Computed values

Compound, Space group, System, Method, Remark, Result
wurtzite ZnO, "P6_3mc, #186", "In_Zn defect, net charge +1 per defect, number density 1 x 10^20/cm^3, scattering by free charge carriers excluded", PBEsol (partly with r2SCAN force constants) + T-matrix and Boltzmann transport, the same calculation in r2SCAN missed its lab check on dopants that give free carriers; the defect's scattering is probably a little low, average phonon-defect scattering rate at 1.5 THz due to force-constant changes only 0.75 ns⁻¹; average phonon-defect scattering rate at 2 THz due to force-constant changes only 3.3 ns⁻¹; average phonon-defect scattering rate at 3 THz due to force-constant changes only 19 ns⁻¹; average phonon-defect scattering rate at 4 THz due to force-constant changes only 8.2 ns⁻¹
β-Ga2O3, -, "P_Ga defect, tetrahedrally coordinated Ga site, charge state +2, free-carrier scattering neglected, defect concentration 1 × 10²⁰ cm⁻³", HSE06 (partly with r2SCAN force constants) + T-matrix and Boltzmann transport, the same calculation in r2SCAN missed its lab check on dopants that give free carriers; the defect's scattering is probably a little low; the longest shear waves are probably too slow, average phonon-defect scattering rate at 1 THz due to force-constant changes only 0.60 ns⁻¹
4H-SiC, -, "O_C defect, polytype 4H, h site of the C sublattice, defect charge +1, spin moment 1 μ_B, 1×10²⁰ defects per cm³, excluding scattering by free carriers", HSE06 (partly with r2SCAN force constants) + T-matrix and Boltzmann transport, "the same calculation in r2SCAN missed its lab check on dopants that give free carriers; the defect's scattering is probably a little low; leaves out scattering by the defect's spin or reorientation; from a small supercell, whose images affect the defect strongly", average phonon-defect scattering rate at 2 THz due to force-constant changes only 0.34 ns⁻¹; average phonon-defect scattering rate at 3 THz due to force-constant changes only 2.0 ns⁻¹; average phonon-defect scattering rate at 4 THz due to force-constant changes only 8.4 ns⁻¹; average phonon-defect scattering rate at 6 THz due to force-constant changes only 120 ns⁻¹; average phonon-defect scattering rate at 8 THz due to force-constant changes only 130 ns⁻¹; average phonon-defect scattering rate at 12 THz due to force-constant changes only 91 ns⁻¹
zinc blende GaP, -, "Si_P defect, net charge -1 per defect, number density 1 x 10^20/cm^3, scattering by free charge carriers excluded", HSE06 (partly with r2SCAN force constants) + T-matrix and Boltzmann transport, the same calculation in r2SCAN missed its lab check on dopants that give free carriers; the defect's scattering is probably a little low, average phonon-defect scattering rate at 0.5 THz due to force-constant changes only 0.00077 ns⁻¹; average phonon-defect scattering rate at 1 THz due to force-constant changes only 0.014 ns⁻¹; average phonon-defect scattering rate at 1.5 THz due to force-constant changes only 0.097 ns⁻¹; average phonon-defect scattering rate at 2 THz due to force-constant changes only 0.58 ns⁻¹; average phonon-defect scattering rate at 3 THz due to force-constant changes only 17 ns⁻¹
wurtzite BeO, "P6_3mc, #186", "F_O defect, net charge +1 per defect, number density 1 x 10^20/cm^3, scattering by free charge carriers excluded", PBEsol (partly with r2SCAN force constants) + T-matrix and Boltzmann transport, the same calculation in r2SCAN missed its lab check on dopants that give free carriers; the defect's scattering is probably a little low, average phonon-defect scattering rate at 3 THz due to force-constant changes only 0.22 ns⁻¹; average phonon-defect scattering rate at 4 THz due to force-constant changes only 0.73 ns⁻¹; average phonon-defect scattering rate at 6 THz due to force-constant changes only 6.2 ns⁻¹; average phonon-defect scattering rate at 8 THz due to force-constant changes only 53 ns⁻¹; average phonon-defect scattering rate at 12 THz due to force-constant changes only 53 ns⁻¹; average phonon-defect scattering rate at 16 THz due to force-constant changes only 42 ns⁻¹
ZB GaAs, -, "N_As defect, neutral charge state, defect density 1×10²⁰ cm⁻³", HSE06 (partly with r2SCAN force constants) + T-matrix and Boltzmann transport, the same calculation in r2SCAN missed its lab check, average phonon-defect scattering rate at 0.5 THz due to force-constant changes only 0.0014 ns⁻¹; average phonon-defect scattering rate at 1 THz due to force-constant changes only 0.063 ns⁻¹; average phonon-defect scattering rate at 1.5 THz due to force-constant changes only 0.88 ns⁻¹; average phonon-defect scattering rate at 2 THz due to force-constant changes only 7.8 ns⁻¹; average phonon-defect scattering rate at 3 THz due to force-constant changes only 68 ns⁻¹; average phonon-defect scattering rate at 4 THz due to force-constant changes only 16 ns⁻¹
beta-Si3N4, "P6_3/m, #176", "P_Si defect, net charge +1 per defect, number density 1 x 10^20/cm^3, scattering by free charge carriers excluded", r2SCAN + T-matrix and Boltzmann transport, this method missed its lab check on dopants that give free carriers; the defect's scattering is probably a little low; this method makes the pure crystal's conductivity far too high, average phonon-defect scattering rate at 2 THz due to force-constant changes only 0.031 ns⁻¹; average phonon-defect scattering rate at 3 THz due to force-constant changes only 0.38 ns⁻¹; average phonon-defect scattering rate at 4 THz due to force-constant changes only 0.64 ns⁻¹; average phonon-defect scattering rate at 6 THz due to force-constant changes only 3.6 ns⁻¹; average phonon-defect scattering rate at 8 THz due to force-constant changes only 12 ns⁻¹; average phonon-defect scattering rate at 12 THz due to force-constant changes only 24 ns⁻¹
zinc blende AlP, -, "H_P defect, off-centre H configuration, q = +2, n_def = 1 × 10^20 cm^-3, phonon–electron scattering omitted", HSE06 (partly with r2SCAN force constants) + T-matrix and Boltzmann transport, the same calculation in r2SCAN missed its lab check on dopants that give free carriers; the defect's scattering is probably a little low, average phonon-defect scattering rate at 1 THz due to force-constant changes only 0.51 ns⁻¹; average phonon-defect scattering rate at 1.5 THz due to force-constant changes only 3.3 ns⁻¹; average phonon-defect scattering rate at 2 THz due to force-constant changes only 16 ns⁻¹; average phonon-defect scattering rate at 3 THz due to force-constant changes only 200 ns⁻¹; average phonon-defect scattering rate at 4 THz due to force-constant changes only 130 ns⁻¹; average phonon-defect scattering rate at 6 THz due to force-constant changes only 86 ns⁻¹
2H-AlN, -, "P_Al defect, off-centre P configuration, q = -2, n_def = 1 × 10^20 cm^-3, phonon–electron scattering omitted", HSE06 (partly with r2SCAN force constants) + T-matrix and Boltzmann transport, the same calculation in r2SCAN missed its lab check on dopants that give free carriers; the defect's scattering is probably a little low, average phonon-defect scattering rate at 2 THz due to force-constant changes only 6.8 ns⁻¹; average phonon-defect scattering rate at 3 THz due to force-constant changes only 200 ns⁻¹; average phonon-defect scattering rate at 4 THz due to force-constant changes only 100 ns⁻¹; average phonon-defect scattering rate at 6 THz due to force-constant changes only 160 ns⁻¹; average phonon-defect scattering rate at 8 THz due to force-constant changes only 190 ns⁻¹; average phonon-defect scattering rate at 12 THz due to force-constant changes only 170 ns⁻¹
monoclinic HfO2, "P2_1/c, #14", "As_O defect, threefold-coordinated O site, charge state -1, As displaced off-site on relaxation, free-carrier scattering neglected, defect concentration 1×10²⁰ cm⁻³", r2SCAN + T-matrix and Boltzmann transport, this method missed its lab check on dopants that give free carriers; the defect's scattering is probably a little low; the host's anharmonic force constants fit less well than usual, average phonon-defect scattering rate at 1.5 THz due to force-constant changes only 8.9 ns⁻¹; average phonon-defect scattering rate at 2 THz due to force-constant changes only 61 ns⁻¹; average phonon-defect scattering rate at 3 THz due to force-constant changes only 94 ns⁻¹; average phonon-defect scattering rate at 4 THz due to force-constant changes only 91 ns⁻¹; average phonon-defect scattering rate at 6 THz due to force-constant changes only 140 ns⁻¹; average phonon-defect scattering rate at 8 THz due to force-constant changes only 150 ns⁻¹
C, "Fd-3m, #227", "Zn_i defect, net charge -1, 1 unpaired e⁻, 1E20 defects/cc, free-carrier scattering omitted", PBEsol (partly with r2SCAN force constants) + T-matrix and Boltzmann transport, "the same calculation in r2SCAN missed its lab check on dopants that give free carriers; leaves out scattering by the defect's spin or reorientation; from a small supercell, whose images affect the defect strongly", average phonon-defect scattering rate at 4 THz due to force-constant changes only 0.42 ns⁻¹; average phonon-defect scattering rate at 6 THz due to force-constant changes only 2.7 ns⁻¹; average phonon-defect scattering rate at 8 THz due to force-constant changes only 88 ns⁻¹; average phonon-defect scattering rate at 12 THz due to force-constant changes only 94 ns⁻¹; average phonon-defect scattering rate at 16 THz due to force-constant changes only 180 ns⁻¹; average phonon-defect scattering rate at 24 THz due to force-constant changes only 140 ns⁻¹
B1 MgO, -, "As_O defect, uncharged, spin moment 1 μ_B per defect, 1e20 defects per cm³", HSE06 (partly with r2SCAN force constants) + T-matrix and Boltzmann transport, the same calculation in r2SCAN missed its lab check; leaves out scattering by the defect's spin or reorientation, average phonon-defect scattering rate at 2 THz due to force-constant changes only 2.3 ns⁻¹; average phonon-defect scattering rate at 3 THz due to force-constant changes only 17 ns⁻¹; average phonon-defect scattering rate at 4 THz due to force-constant changes only 90 ns⁻¹; average phonon-defect scattering rate at 6 THz due to force-constant changes only 440 ns⁻¹; average phonon-defect scattering rate at 8 THz due to force-constant changes only 210 ns⁻¹; average phonon-defect scattering rate at 12 THz due to force-constant changes only 280 ns⁻¹
diamond-cubic Ge, Fd-3m, "Si on Ge's site, neutral, 1e20 defects/cm³", HSE06 (partly with r2SCAN force constants) + T-matrix and Boltzmann transport, the same calculation in r2SCAN missed its lab check, average phonon-defect scattering rate at 0.5 THz due to force-constant changes only 0.00018 ns⁻¹; average phonon-defect scattering rate at 1 THz due to force-constant changes only 0.0034 ns⁻¹; average phonon-defect scattering rate at 1.5 THz due to force-constant changes only 0.026 ns⁻¹; average phonon-defect scattering rate at 2 THz due to force-constant changes only 0.44 ns⁻¹; average phonon-defect scattering rate at 3 THz due to force-constant changes only 2.5 ns⁻¹; average phonon-defect scattering rate at 4 THz due to force-constant changes only 2.2 ns⁻¹
rutile SnO2, -, "Zr_Sn defect, neutral charge state, defect density 1×10²⁰ cm⁻³", PBEsol (partly with r2SCAN force constants) + T-matrix and Boltzmann transport, the same calculation in r2SCAN missed its lab check, average phonon-defect scattering rate at 1.5 THz due to force-constant changes only 0.35 ns⁻¹; average phonon-defect scattering rate at 2 THz due to force-constant changes only 13 ns⁻¹; average phonon-defect scattering rate at 3 THz due to force-constant changes only 27 ns⁻¹; average phonon-defect scattering rate at 4 THz due to force-constant changes only 16 ns⁻¹; average phonon-defect scattering rate at 6 THz due to force-constant changes only 11 ns⁻¹; average phonon-defect scattering rate at 8 THz due to force-constant changes only 20 ns⁻¹
corundum (Al2O3), -, "Ge_Al defect, net charge -1 per defect, number density 1 x 10^20/cm^3, scattering by free charge carriers excluded", HSE06 (partly with r2SCAN force constants) + T-matrix and Boltzmann transport, the same calculation in r2SCAN missed its lab check on dopants that give free carriers; the defect's scattering is probably a little low, average phonon-defect scattering rate at 2 THz due to force-constant changes only 0.67 ns⁻¹; average phonon-defect scattering rate at 3 THz due to force-constant changes only 3.6 ns⁻¹; average phonon-defect scattering rate at 4 THz due to force-constant changes only 14 ns⁻¹; average phonon-defect scattering rate at 6 THz due to force-constant changes only 150 ns⁻¹; average phonon-defect scattering rate at 8 THz due to force-constant changes only 160 ns⁻¹; average phonon-defect scattering rate at 12 THz due to force-constant changes only 190 ns⁻¹
wurtzite GaN, -, "Hg_Ga defect, net charge -1 per defect, number density 1 x 10^20/cm^3, scattering by free charge carriers excluded", r2SCAN + T-matrix and Boltzmann transport, this method missed its lab check on dopants that give free carriers; the defect's scattering is probably a little low, average phonon-defect scattering rate at 1 THz due to force-constant changes only 0.059 ns⁻¹; average phonon-defect scattering rate at 1.5 THz due to force-constant changes only 0.34 ns⁻¹; average phonon-defect scattering rate at 2 THz due to force-constant changes only 1.5 ns⁻¹; average phonon-defect scattering rate at 3 THz due to force-constant changes only 71 ns⁻¹; average phonon-defect scattering rate at 4 THz due to force-constant changes only 66 ns⁻¹; average phonon-defect scattering rate at 6 THz due to force-constant changes only 47 ns⁻¹